Computed values

Co6ZrSiGe5 (P6mm, hexagonal), biaxial ε∥ = -1.5%, (0001) plane by LAK => strain energy Es 6.539 meV per atom, average in-plane stress (σxx + σyy)/2 (tensile > 0) -5.446 GPa
ScCoNiO4 (Pmc2_1, orthorhombic) by DFT (r2SCAN) => total magnetic moment per atom 0.57 μB/atom